diamond cubic Si, complex formed by antimony on a lattice site and a nitrogen interstitial defect, charge +2, Cs symmetry, local vibrational mode: the 2nd highest of 2
functional: PBEsol at r2SCAN's lattice
harmonic vibrational frequency (64-site supercell, single k-point): 864 cm-1

α-cristobalite SiO$_2$(101) surface with 4.9 single silanol groups per nm², band of the bend of OH bonded to Si (mixed with the bend of OH bonded to Hf and Si; Si-O stretch of OH bonded to Si; the 2nd highest in wavenumber of 3 such; one mode per cell) at the reacting site after the step O-H* + Hf(OMe)4 → O-Hf(OMe)3* + MeOH, cell covering 1.6 square nanometres
functional: rev-vdW-DF2
remark: such values missed their lab check in r2SCAN+rVV10; the product may have lower forms
harm. freq.: 980 cm-1

β-Si3N4(0001) with 6.0 F and 6.0 NH per nm², band of the bend of NH bonded to two Si (mixed with the antisymmetric Si-N stretch of NH bonded to two Si; 9 modes per cell), cell covering 1.5 square nanometres
functional: PBEsol
remark: such values missed their lab check in r2SCAN+rVV10
ω$_{harm}$ (intensity-weighted mean): 1137 cm-1

hydroxylated (001)-oriented monoclinic HfO$_2$ surface with 7.6 × 10¹⁴ bridging OH/cm², gain peak (mostly the umbrella of CH3 bonded to Si) in the infrared difference spectrum (after less before, reacting groups only, field normal to the surface, 20 cm-1 line width) of the step O-H* + SiMe3(NMe2) → O-SiMe3* + HNMe2, cell covering 1.1 square nanometres
functional: r2SCAN+rVV10
remark: such values missed their lab check in r2SCAN+rVV10; the product may have lower forms
harm. freq.: 1262 cm-1